Calculated properties

[r2SCAN+rVV10 with HSE06 band edges] Al2SbAs (P-4m2), Nb on Al's site, an ordered alloy: zero-phonon line for electron capture in charge state +1 = 0.90 eV, structural relaxation energy after a defect of charge +1 captures an electron = 0.11 eV, mean phonon energy ħω for electron capture at q = +1 = 33 meV, Huang–Rhys factor S (lower bound, electron capture, q = +1) = 3.4, configuration-coordinate crossing-point barrier for electron capture by the +1 charge state = 1.37 eV, spectral width of the emission at T = 300 K (e⁻ capture, initial q = +1) = 0.19 eV
[HSE06] ordered Mg0.75Cd0.25Te (P-43m), bismuth-for-magnesium substitution, an ordered alloy: ZPL position for hole capture by a center of charge 0 = 1.88 eV, reorganization energy for hole capture by the q = 0 defect = 0.81 eV, mean phonon energy of the q → q + 1 hole-capture transition with q = 0 = 12 meV, lower limit of the Huang-Rhys parameter for hole capture at q = 0 = 67.4, classical energy barrier for hole capture by multiphonon emission at charge 0 = 0.36 eV, vertical emission energy for radiative hole capture by the 0 state = 1.07 eV
[r2SCAN with HSE06 band edges] ordered Mg0.25Zn0.75Se (P-43m), phosphorus interstitial, an ordered alloy (remark: a lower state may be missing): ZPL position for hole capture by a center of charge 0 = 1.46 eV, reorganization energy for hole capture by the q = 0 defect = 1.14 eV
[HSE06] ordered In0.125Al0.875N (Cm), palladium interstitial, an ordered alloy (remark: a lower state may be missing; this method missed its lab check on levels): zero-phonon line for electron capture in charge state +1 = 2.99 eV, structural relaxation energy after a defect of charge +1 captures an electron = 0.88 eV, emission peak energy for radiative electron capture in charge state +1 = 2.11 eV, spectral width of the emission at T = 300 K (e⁻ capture, initial q = +1) = 0.61 eV
[DD-RSH-CAM] ordered GeSe0.75S0.25 (P-1), niobium-for-germanium substitution, an ordered alloy, on the 2i site with 1 S + 2 Se neighbours at a mean 2.53 Å: zero-phonon line for electron capture in charge state +1 = 0.84 eV, structural relaxation energy after a defect of charge +1 captures an electron = 0.52 eV, configuration-coordinate crossing-point barrier for electron capture by the +1 charge state = 0.05 eV
[DD-RSH-CAM] ordered Hf0.5Zr0.5O2 (P-1), cobalt-for-hafnium substitution, an ordered alloy (remark: this method missed its lab check on levels): zero-phonon line for electron capture in charge state -1 = 3.80 eV, structural relaxation energy after a defect of charge -1 captures an electron = 1.18 eV, mean phonon energy ħω for electron capture at q = -1 = 74 meV, Huang–Rhys factor S (lower bound, electron capture, q = -1) = 16.0, configuration-coordinate crossing-point barrier for electron capture by the -1 charge state = 1.45 eV, emission peak energy for radiative electron capture in charge state -1 = 2.62 eV
[DD-RSH-CAM] ordered Mg0.125Zn0.875Se (F-43m), gold interstitial, an ordered alloy (remark: a lower state may be missing; a charge may not be stable; this method missed its lab check on levels): ZPL position for hole capture by a center of charge 0 = 2.82 eV, reorganization energy for hole capture by the q = 0 defect = 0.54 eV, mean phonon energy of the q → q + 1 hole-capture transition with q = 0 = 21 meV, classical energy barrier for hole capture by multiphonon emission at charge 0 = 2.44 eV, vertical emission energy for radiative hole capture by the 0 state = 2.29 eV, full width at half maximum of the emission band at 300 K for hole capture at charge 0 = 0.40 eV
[HSE06] ZnTe (F-43m), vanadium (V, which isn't a vacancy) on Zn's site (remark: this method missed its lab check on levels): zero-phonon line for electron capture in charge state +1 = 1.76 eV, structural relaxation energy after a defect of charge +1 captures an electron = 0.29 eV, mean phonon energy ħω for electron capture at q = +1 = 18 meV, Huang–Rhys factor S (lower bound, electron capture, q = +1) = 16.8, configuration-coordinate crossing-point barrier for electron capture by the +1 charge state = 1.83 eV, emission peak energy for radiative electron capture in charge state +1 = 1.47 eV
[DD-RSH-CAM] alpha-beryllia, erbium-for-beryllium substitution (remark: the carriers may be the host's own; this method missed its lab check on levels): ZPL position for hole capture by a center of charge 0 = 9.30 eV, reorganization energy for hole capture by the q = 0 defect = 1.17 eV, mean phonon energy of the q → q + 1 hole-capture transition with q = 0 = 106 meV, lower limit of the Huang-Rhys parameter for hole capture at q = 0 = 11.0, classical energy barrier for hole capture by multiphonon emission at charge 0 = 14.12 eV, vertical emission energy for radiative hole capture by the 0 state = 8.13 eV
[HSE06] zinc-blende ZnS (F-43m), interstitial Pd (remark: a lower state may be missing; this method missed its lab check on levels): zero-phonon line for electron capture in charge state +1 = 2.45 eV, structural relaxation energy after a defect of charge +1 captures an electron = 0.91 eV, emission peak energy for radiative electron capture in charge state +1 = 1.54 eV, spectral width of the emission at T = 300 K (e⁻ capture, initial q = +1) = 0.52 eV
[DD-RSH-CAM] rutile (titania), rhodium-for-titanium substitution (remark: a charge may not be stable): zero-phonon line for electron capture in charge state 0 = 2.70 eV, structural relaxation energy after a defect of charge 0 captures an electron = 0.78 eV, mean phonon energy ħω for electron capture at q = 0 = 85 meV, Huang–Rhys factor S (lower bound, electron capture, q = 0) = 9.1, configuration-coordinate crossing-point barrier for electron capture by the 0 charge state = 1.18 eV, emission peak energy for radiative electron capture in charge state 0 = 1.92 eV
[DD-RSH-CAM] 2H-molybdenum(IV) telluride, germanium-for-molybdenum substitution (remark: not converged with the cell's size): ZPL position for hole capture by a center of charge -1 = 0.60 eV, reorganization energy for hole capture by the q = -1 defect = 0.09 eV, vertical emission energy for radiative hole capture by the -1 state = 0.51 eV, full width at half maximum of the emission band at 300 K for hole capture at charge -1 = 0.16 eV